According to r2SCAN meta-GGA, ScNi$_2$Ge in P6$_3$/mmc has an Im ε$_{inter}$ at ħω = 0.5 eV of 29, an Im ε$_{inter}$ at ħω = 0.75 eV of 27, an Im ε$_{inter}$ at ħω = 1 eV of 33, an Im ε$_{inter}$ at ħω = 1.25 eV of 24, an Im ε$_{inter}$ at ħω = 1.5 eV of 19 and an Im ε$_{inter}$ at ħω = 2 eV of 11.

At the r2SCAN meta-GGA level, La$_2$Ru$_2$Si in C2/c shows an Im ε$_{inter}$ at ħω = 3 eV of 17 and an Im ε$_{inter}$ at ħω = 5 eV of 8.6.

At the r2SCAN meta-GGA level, Zn$_2$Ga$_4$Al$_5$ in P$\bar{1}$ shows an Im ε$_{inter}$ at ħω = 3 eV of 7.7 and an Im ε$_{inter}$ at ħω = 5 eV of 1.5.

According to r2SCAN meta-GGA, Ti3AgN in Cmcm has an Im ε$_{inter}$ at ħω = 3 eV of 11 and an Im ε$_{inter}$ at ħω = 5 eV of 7.6.

At the r2SCAN meta-GGA level, Y$_6$MgZn$_5$ in Immm shows an Im ε$_{inter}$ at ħω = 0.5 eV of 21, an Im ε$_{inter}$ at ħω = 0.75 eV of 14, an Im ε$_{inter}$ at ħω = 1 eV of 15, an Im ε$_{inter}$ at ħω = 1.25 eV of 18, an Im ε$_{inter}$ at ħω = 1.5 eV of 20 and an Im ε$_{inter}$ at ħω = 2 eV of 18.

According to r2SCAN meta-GGA, La4Ag3Au in Pm has an Im ε$_{inter}$ at ħω = 0.5 eV of 76, an Im ε$_{inter}$ at ħω = 0.75 eV of 57, an Im ε$_{inter}$ at ħω = 1 eV of 42, an Im ε$_{inter}$ at ħω = 1.25 eV of 34, an Im ε$_{inter}$ at ħω = 1.5 eV of 23 and an Im ε$_{inter}$ at ħω = 2 eV of 12.

According to r2SCAN meta-GGA, Mg$_4$Ag$_4$Zn$_3$ in I4/mmm has an Im ε$_{inter}$ at ħω = 0.5 eV of 95, an Im ε$_{inter}$ at ħω = 0.75 eV of 39, an Im ε$_{inter}$ at ħω = 1 eV of 27, an Im ε$_{inter}$ at ħω = 1.25 eV of 24, an Im ε$_{inter}$ at ħω = 1.5 eV of 16 and an Im ε$_{inter}$ at ħω = 2 eV of 20.

At the r2SCAN meta-GGA level, Sc$_2$GaAl in P4/mmm shows an Im ε$_{inter}$ at ħω = 0.5 eV of 11, an Im ε$_{inter}$ at ħω = 0.75 eV of 14, an Im ε$_{inter}$ at ħω = 1 eV of 21, an Im ε$_{inter}$ at ħω = 1.25 eV of 36, an Im ε$_{inter}$ at ħω = 1.5 eV of 32 and an Im ε$_{inter}$ at ħω = 2 eV of 28.

According to r2SCAN meta-GGA, IrPd5Zn6 in Cmmm has an Im ε$_{inter}$ at ħω = 0.5 eV of 57, an Im ε$_{inter}$ at ħω = 0.75 eV of 35, an Im ε$_{inter}$ at ħω = 1 eV of 20, an Im ε$_{inter}$ at ħω = 1.25 eV of 17, an Im ε$_{inter}$ at ħω = 1.5 eV of 15 and an Im ε$_{inter}$ at ħω = 2 eV of 14.

According to r2SCAN meta-GGA, Hf4InAlC2 in P-6m2 has an Im ε$_{inter}$ at ħω = 0.5 eV of 19, an Im ε$_{inter}$ at ħω = 0.75 eV of 21, an Im ε$_{inter}$ at ħω = 1 eV of 21, an Im ε$_{inter}$ at ħω = 1.25 eV of 17, an Im ε$_{inter}$ at ħω = 1.5 eV of 18 and an Im ε$_{inter}$ at ħω = 2 eV of 18.

At the r2SCAN meta-GGA level, Sc$_6$Ni$_2$In in Immm shows an Im ε$_{inter}$ at ħω = 0.5 eV of 48, an Im ε$_{inter}$ at ħω = 0.75 eV of 39, an Im ε$_{inter}$ at ħω = 1 eV of 41, an Im ε$_{inter}$ at ħω = 1.25 eV of 35, an Im ε$_{inter}$ at ħω = 1.5 eV of 26 and an Im ε$_{inter}$ at ħω = 2 eV of 17.

At the r2SCAN meta-GGA level, Nb$_6$IrSn in Pm$\bar{3}$ shows an Im ε$_{inter}$ at ħω = 3 eV of 17 and an Im ε$_{inter}$ at ħω = 5 eV of 10.

At the r2SCAN meta-GGA level, CaGa4Al2 in Cmcm shows an Im ε$_{inter}$ at ħω = 3 eV of 23 and an Im ε$_{inter}$ at ħω = 5 eV of 6.1.

According to r2SCAN meta-GGA, Ni$_2$Rh$_2$AsP in P4mm has an Im ε$_{inter}$ at ħω = 0.5 eV of 12, an Im ε$_{inter}$ at ħω = 0.75 eV of 18, an Im ε$_{inter}$ at ħω = 1 eV of 23, an Im ε$_{inter}$ at ħω = 1.25 eV of 29, an Im ε$_{inter}$ at ħω = 1.5 eV of 30 and an Im ε$_{inter}$ at ħω = 2 eV of 24.

According to r2SCAN meta-GGA, Ti2VMo in Fm-3m has an Im ε$_{inter}$ at ħω = 3 eV of 22 and an Im ε$_{inter}$ at ħω = 5 eV of 9.7.

According to r2SCAN meta-GGA, YCoGe$_2$ in Cmcm has an Im ε$_{inter}$ at ħω = 3 eV of 13 and an Im ε$_{inter}$ at ħω = 5 eV of 11.

According to r2SCAN meta-GGA, LaYNi2Si4 in Amm2 has an Im ε$_{inter}$ at ħω = 3 eV of 13 and an Im ε$_{inter}$ at ħω = 5 eV of 10.

At the r2SCAN meta-GGA level, Y$_4$Cu$_2$AuSb$_8$ in I$\bar{4}$2m shows an Im ε$_{inter}$ at ħω = 0.5 eV of 29, an Im ε$_{inter}$ at ħω = 0.75 eV of 25, an Im ε$_{inter}$ at ħω = 1 eV of 21, an Im ε$_{inter}$ at ħω = 1.25 eV of 15, an Im ε$_{inter}$ at ħω = 1.5 eV of 13 and an Im ε$_{inter}$ at ħω = 2 eV of 15.

At the r2SCAN meta-GGA level, Sc$_3$CuAu$_2$In$_3$ in P$\bar{6}$2m shows an Im ε$_{inter}$ at ħω = 0.5 eV of 8.2, an Im ε$_{inter}$ at ħω = 0.75 eV of 17, an Im ε$_{inter}$ at ħω = 1 eV of 62, an Im ε$_{inter}$ at ħω = 1.25 eV of 42, an Im ε$_{inter}$ at ħω = 1.5 eV of 27 and an Im ε$_{inter}$ at ħω = 2 eV of 21.

At the r2SCAN meta-GGA level, Sr2CaCu2 in P4/mbm shows an Im ε$_{inter}$ at ħω = 3 eV of 5.0 and an Im ε$_{inter}$ at ħω = 5 eV of 2.1.

According to r2SCAN meta-GGA, MoCr$_2$PtN in P4/mmm has an Im ε$_{inter}$ at ħω = 0.5 eV of 44, an Im ε$_{inter}$ at ħω = 0.75 eV of 43, an Im ε$_{inter}$ at ħω = 1 eV of 41, an Im ε$_{inter}$ at ħω = 1.25 eV of 30, an Im ε$_{inter}$ at ħω = 1.5 eV of 32 and an Im ε$_{inter}$ at ħω = 2 eV of 20.

At the r2SCAN meta-GGA level, Ag$_2$AuF$_8$ in C2/m shows an Im ε$_{inter}$ at ħω = 0.5 eV of 10, an Im ε$_{inter}$ at ħω = 0.75 eV of 3.3, an Im ε$_{inter}$ at ħω = 1 eV of 2.6, an Im ε$_{inter}$ at ħω = 1.25 eV of 9.3, an Im ε$_{inter}$ at ħω = 1.5 eV of 12 and an Im ε$_{inter}$ at ħω = 2 eV of 9.9.

According to r2SCAN meta-GGA, Sc6Al2N in Fm-3m has an Im ε$_{inter}$ at ħω = 3 eV of 9.1 and an Im ε$_{inter}$ at ħω = 5 eV of 8.0.

According to r2SCAN meta-GGA, Sc$_2$MgIn$_2$ in P4/mbm has an Im ε$_{inter}$ at ħω = 3 eV of 8.4 and an Im ε$_{inter}$ at ħω = 5 eV of 10.

According to r2SCAN meta-GGA, MgNiRhSb in F$\bar{4}$3m has an Im ε$_{inter}$ at ħω = 3 eV of 11 and an Im ε$_{inter}$ at ħω = 5 eV of 6.2.

At the r2SCAN meta-GGA level, Zr$_3$NiIr$_2$Ga$_3$ in P$\bar{6}$2m shows an Im ε$_{inter}$ at ħω = 0.5 eV of 39, an Im ε$_{inter}$ at ħω = 0.75 eV of 24, an Im ε$_{inter}$ at ħω = 1 eV of 26, an Im ε$_{inter}$ at ħω = 1.25 eV of 35, an Im ε$_{inter}$ at ħω = 1.5 eV of 31 and an Im ε$_{inter}$ at ħω = 2 eV of 23.

At the r2SCAN meta-GGA level, SrAg$_2$GaS$_4$ in I$\bar{4}$2m shows an Im ε$_{inter}$ at ħω = 3 eV of 2.0 and an Im ε$_{inter}$ at ħω = 5 eV of 5.4.

At the r2SCAN meta-GGA level, Sc4InSiN2 in P-6m2 shows an Im ε$_{inter}$ at ħω = 3 eV of 11 and an Im ε$_{inter}$ at ħω = 5 eV of 8.2.

According to r2SCAN+rVV10, Ta$_9$NbSeS$_3$ in P4mm has an Im ε$_{inter}$ at ħω = 0.5 eV of 87, an Im ε$_{inter}$ at ħω = 0.75 eV of 54, an Im ε$_{inter}$ at ħω = 1 eV of 35, an Im ε$_{inter}$ at ħω = 1.25 eV of 30, an Im ε$_{inter}$ at ħω = 1.5 eV of 28 and an Im ε$_{inter}$ at ħω = 2 eV of 21.

According to r2SCAN meta-GGA, La$_3$CoGa$_{10}$ in Pmmm has an Im ε$_{inter}$ at ħω = 0.5 eV of 54, an Im ε$_{inter}$ at ħω = 0.75 eV of 36, an Im ε$_{inter}$ at ħω = 1 eV of 27, an Im ε$_{inter}$ at ħω = 1.25 eV of 26, an Im ε$_{inter}$ at ħω = 1.5 eV of 25 and an Im ε$_{inter}$ at ħω = 2 eV of 23.

According to r2SCAN meta-GGA, Mg$_3$ZnIn in C2/m has an Im ε$_{inter}$ at ħω = 3 eV of 4.7 and an Im ε$_{inter}$ at ħω = 5 eV of 0.96.

According to r2SCAN meta-GGA, La8MgAg2 in C2/m has an Im ε$_{inter}$ at ħω = 0.5 eV of 93, an Im ε$_{inter}$ at ħω = 0.75 eV of 63, an Im ε$_{inter}$ at ħω = 1 eV of 49, an Im ε$_{inter}$ at ħω = 1.25 eV of 41, an Im ε$_{inter}$ at ħω = 1.5 eV of 33 and an Im ε$_{inter}$ at ħω = 2 eV of 20.